Calculations on the (010) 180° DW in polar Pca21-phase Zr<sub>0.982</sub>Si<sub>0.018</sub>O<sub>2</sub> (tetragonal pattern flipped at the wall, polar layers unshifted, local structure as in the Pbca phase, one random solid-solution snapshot, N = 168 sites) with HSE06 on r²SCAN+rVV10 geometries (remark: not checked against measurements) yield a domain wall energy of 8 mJ/m².
Calculations on the 180° domain wall on (010) in polar orthorhombic (Pca21) Hf0.750Zr0.250O2 (with the tetragonal pattern reversed and the polar layers in register, which is locally Pbca, one random arrangement of 168 sites) with PBEsol on r²SCAN+rVV10 geometries (remark: not checked against measurements) yield a domain wall energy of -29 mJ/m² and a mean barrier to shift the flat wall by one step, oxygen-stays-in-tetrahedron path of 573 mJ/m².